{"compound": "intermetallic Pd5Au2Zn2", "space_group": "C2/m, monoclinic", "system": "gold-197 Mössbauer spectra", "method": "r²SCAN", "quadrupole splitting (Au) [mm/s]": -1.07, "field gradient Vzz (Au) [×10²¹ V/m²]": -8.86, "field gradient's asymmetry (Au)": 0.93}